First-principles data

Cr2Mo(10-10) surface (P6_3/mmc, no. 194), 8.2 Å slab
functional: HSE
electron work function: 4.5 eV

Ca2PtRh3 (R-3m, no. 166), Mg_Ca center, on 1 of 8 sublattice sites
functional: HSE
energy of substitution: 0.7 eV

double perovskite GeLa2MgO6, Hf_La center, on 1 of 8 sublattice sites
functional: optB88-vdW
remark: doubtful: it includes the strain energy of another functional's geometry
energy of substitution: 3.7 eV

CHf2In2Ti4 (I4/mmm, no. 139), Hf_i^{0} center, 36-atom simulation cell, with respect to the elemental phases
functional: HSE
remark: doubtful: it includes the strain energy of another functional's geometry
formation energy: 4.6 eV